DFT results

Crystal & System & Theory & Remark & Intensity-weighted centroid of the harmonic frequencies [cm^-1] \\
\hline
α-cristobalite SiO2(101) with 4.9 single silanols per nm² & band of the antisymmetric Hf-Cl stretch of Cl bonded to Hf (mixed with the skeletal bend at Si bonded to four O; 2 modes per cell) at the reacting site after the step Si-O-H* + HfCl4 → Si-O-HfCl3* + HCl (earlier: SiCl4 binds at O-H and loses Cl as HCl, then H2O replaces the grafted group's Cl with OH, releasing HCl (three times)), 1.6 nm² cell & PBEsol & such values missed their lab check in r2SCAN+rVV10; the product may have lower forms; less sure, as it couples to atoms that were held & 333 \\